First-principles data

the reaction Ti(CH3CH(CH3)O)3* → TiO(CH3CH(CH3)O)2* + CH3CHCH3* on N/Ti-terminated TiN(100); r2SCAN+rVV10//rev-vdW-DF2 (remark: this method puts whole depositions too far uphill); reaction energy (each species adsorbed separately): -0.97 eV
fluorinated bixbyite In2O3(111), with 10.1 F per nm², etch step *InF3 + HF(g) → *InF3-F + H (on 1 O) (HF splitting its H-F bond), at a site with one In that starts bonded to O at 2.09, O at 2.17, O at 2.29, F at 2.11, F at 2.16 and F at 2.24 Å, 1.78 nm² cell; HSE06-D3(BJ)//r2SCAN+rVV10 (remark: not checked against measurements; a surface atom is also pulled from its site; the surface has many forms, and lower ones may exist); reaction energy (from the separated reactants to the product): -0.25 eV
the reaction SiH2Cl* → SiHCl* + H* on Sc/Si-terminated ScSi(010) (axes c < a < b); RPBE//rev-vdW-DF2 (remark: not checked against measurements; a pose with a barely broken bond is lower); reaction energy (each species adsorbed separately): -0.10 eV
hydrogenated amorphous silicon carbonitride (SiCN:H) with 21% H (modelled as Si46N32C26H28), reaction Si-H + HBr → Si-Br + H2 of one molecule with one Si-H bond, at one 1.49 Å bond picked for a low transition state, with the attacked Si bonded to 1 H and 3 C, and the leaving H to 1 Si; r2SCAN on r2SCAN+rVV10 geometries (remark: the same calculation in r2SCAN+rVV10 missed its lab check on reaction energies; the glass is a bond-switching model; this glass's gap and easiest reactions may be those of defects); reaction energy (from the free gas and the empty glass, with the by-product removed to the gas, negative if favourable): -0.75 eV
c-[CCCH$_2$CH$_2$CCH(O)CH$_2$CH$_2$]* + O* → c-[CCCH$_2$CH$_2$CH(O)CCH$_2$CH]* + OH* on Ir(100); r2SCAN+rVV10//rev-vdW-DF2 (remark: not checked against measurements); reaction energy (each species adsorbed separately): -0.32 eV
reaction Al(Me-amd)(C2H5)2* → Al(C2H5)2* + Me-amd* on Al/Cu-terminated θ-CuAl2(101), Me-amd: N,N'-dimethylacetamidinate; rev-vdW-DF2 (remark: this method puts whole depositions too far uphill); reaction energy (each species adsorbed separately): 0.17 eV
H$_2$O* + I* → HI* + OH* on Mo(321) (6.3 I/nm² precoverage), slab cell with a surface area of 1.11 nm²; optB88-vdW//rev-vdW-DF2 (remark: not checked against measurements; an adsorbed state may be short-lived); reaction energy (each species adsorbed separately): 0.67 eV
AlH(CH$_3$)$_2$Cl(a) → AlH(CH$_3$)Cl(a) + CH$_3$(a) at the Al-terminated Ni$_2$Al$_3$(10-11) surface; optB88-vdW//rev-vdW-DF2 (remark: this method puts whole depositions too far uphill); reaction energy (each species adsorbed separately): -0.53 eV
pristine W(110) surface, reaction NMe2* → NMe* + CH3* (ligand's decomposition on a metal; following HNMe2 → NMe2* + H), in-plane supercell area 1.13 nm²; RPBE//r2SCAN+rVV10 (remark: not checked against measurements); reaction energy: -1.26 eV; reaction energy (to the product, at the best site found): -1.45 eV
BPSG with an atomic ratio B:P:Si = 3:2:14 (modeled as Si$_{28}$B$_6$P$_4$O$_{75}$), reaction Si-O + HCl → Si-Cl + H-O of one molecule with one Si-O bond, one bond selected for low E$_{TS}$, r = 1.62 Å, CN(attacked Si) = 4 O, CN(leaving O) = 2 Si, θ(Si–O–Si) = 137°; r2SCAN+rVV10 (remark: this method missed its lab check on reaction energies; the glass is a bond-switching model); reaction energy (from the free gas and the empty glass, negative if favourable): 0.51 eV
the reaction Al(N(CH3)2)(Me-amd)* → Al(N(CH3)2)* + Me-amd* on Al-terminated NiAl(100), Me-amd: N,N'-dimethylacetamidinate; optB88-vdW//rev-vdW-DF2 (remark: this method puts whole depositions too far uphill); reaction energy (each species adsorbed separately): -0.27 eV
reaction Ru(Me-amd)2(CO)2* + H* → Ru(Me-amd)(CO)2* + HMe-amd* on Al/Ru-terminated RuAl(110), HMe-amd: N,N'-dimethylacetamidine, Me-amd: N,N'-dimethylacetamidinate; RPBE//rev-vdW-DF2 (remark: this method puts whole depositions too far uphill); reaction energy (each species adsorbed separately): -0.76 eV